DFT results

monoclinic Ni3Sn2Bi2 [#12]
functional: DFT-LDA
remark: doubtful: the k-mesh, or the interpolation on it, may be too coarse
density of electronic states g(E) within roughly 0.2 eV on either side of the Fermi level: 0.447 states/eV per atom

trigonal Hf4Mo2BN [#164]
functional: DFT (PBE)
density of electronic states g(E) within roughly 0.2 eV on either side of the Fermi level: 0.939 states/eV per atom

orthorhombic Ca2Zr2Se3Te3 [#38]
functional: r2SCAN+rVV10
density of electronic states g(E) within roughly 0.2 eV on either side of the Fermi level: 0.200 states/eV per atom

tetragonal SrZrCu4Si4 [#99]
functional: DFT (PBEsol)
density of electronic states g(E) within roughly 0.2 eV on either side of the Fermi level: 0.294 states/eV per atom

TaSiC2 [P63mc]
functional: LAK
density of electronic states g(E) within roughly 0.2 eV on either side of the Fermi level: 0.322 states/eV per atom

tetragonal CuSnS2 [#99]
functional: DFT-LDA
density of electronic states g(E) within roughly 0.2 eV on either side of the Fermi level: 0.329 states/eV per atom
mean magnitude of the group velocity on the Fermi surface: 6.430 10⁵ m/s

rhombohedral Ti5RuAlC3 [#160]
functional: WC
density of electronic states g(E) within roughly 0.2 eV on either side of the Fermi level: 0.428 states/eV per atom

rhombohedral HfNbCSi [#160]
functional: DFT (PBEsol)
density of electronic states g(E) within roughly 0.2 eV on either side of the Fermi level: 0.698 states/eV per atom
mean magnitude of the group velocity on the Fermi surface: 3.433 10⁵ m/s

hexagonal AuAgSn2In2 [#187]
functional: DFT (PBEsol)
remark: doubtful
density of electronic states g(E) within roughly 0.2 eV on either side of the Fermi level: 0.368 states/eV per atom

hexagonal WPtS4 [#187], (0001)-plane biaxial strain: -1%
functional: DFT (PBEsol)
density of electronic states g(E) within roughly 0.2 eV on either side of the Fermi level: 0.553 states/eV per atom

trigonal GaTaCGe [#156]
functional: DFT (r2SCAN)
density of electronic states g(E) within roughly 0.2 eV on either side of the Fermi level: 0.397 states/eV per atom

orthorhombic ZrTaSiGe [#47], at p = 12 GPa
functional: revTPSS
density of electronic states g(E) within roughly 0.2 eV on either side of the Fermi level: 0.436 states/eV per atom

rhombohedral SnGe3 [#160], (11-20)-plane biaxial strain: +1%
functional: DFT-LDA
density of electronic states g(E) within roughly 0.2 eV on either side of the Fermi level: 0.077 states/eV per atom

ScTiO3 [Pm-3m], at 4 GPa
functional: DFT (PBEsol)
density of electronic states g(E) within roughly 0.2 eV on either side of the Fermi level: 0.497 states/eV per atom

trigonal Ti2VCN2 [#164], +1.6% uniaxial strain parallel to [0001]
functional: PW91
remark: doubtful
density of electronic states g(E) within roughly 0.2 eV on either side of the Fermi level: 0.493 states/eV per atom

cubic RhMn [#221]
functional: DFT (PBE)
density of electronic states g(E) within roughly 0.2 eV on either side of the Fermi level: 0.789 states/eV per atom
spin polarization around the Fermi energy: 77.54 %
largest local magnetic moment (spin contribution): 3.417 μ_B
measured: RhMn (tetragonal CuAu (L1_0) type, P4/mmm): ordered moment 2.3 μB (for Mn, 77 K, neutron diffraction)

orthorhombic CuGaCd [#47]
functional: DFT (PBEsol)
density of electronic states g(E) within roughly 0.2 eV on either side of the Fermi level: 0.312 states/eV per atom
mean magnitude of the group velocity on the Fermi surface: 10.47 10⁵ m/s

cubic Li2PdAl [#216], at the lattice parameters of Li2AgAl
functional: DFT (PBE)
density of electronic states g(E) within roughly 0.2 eV on either side of the Fermi level: 0.392 states/eV per atom
mean magnitude of the group velocity on the Fermi surface: 8.147 10⁵ m/s

tetragonal LaIrGe3 [#107]
functional: DFT-LDA
density of electronic states g(E) within roughly 0.2 eV on either side of the Fermi level: 0.305 states/eV per atom

cubic NbNi3 [#221]
functional: DFT-LDA
density of electronic states g(E) within roughly 0.2 eV on either side of the Fermi level: 1.781 states/eV per atom
mean magnitude of the group velocity on the Fermi surface: 1.494 10⁵ m/s
largest local magnetic moment (spin contribution): 0.000 μ_B

tetragonal Cu2In2SnSb [#115], +4.5% biaxial strain in (001), no Poisson relaxation
functional: DFT (PBEsol)
density of electronic states g(E) within roughly 0.2 eV on either side of the Fermi level: 0.377 states/eV per atom
energy relative to the unstrained structure: 39.39 meV atom⁻¹
direction-averaged in-plane stress σ_ip (positive for tension): 6.141 GPa

orthorhombic WAg [#65]
functional: AM05
density of electronic states g(E) within roughly 0.2 eV on either side of the Fermi level: 0.706 states/eV per atom
mean magnitude of the group velocity on the Fermi surface: 5.575 10⁵ m/s

Fe4Pt [I4/mmm]
functional: DFT-LDA
density of electronic states g(E) within roughly 0.2 eV on either side of the Fermi level: 1.157 states/eV per atom
spin polarization around the Fermi energy: -40.53 %
largest local magnetic moment (spin contribution): 2.686 μ_B

monoclinic AuGaTe2 [#12]
functional: DFT (PBE)
density of electronic states g(E) within roughly 0.2 eV on either side of the Fermi level: 0.520 states/eV per atom
mean magnitude of the group velocity on the Fermi surface: 7.973 10⁵ m/s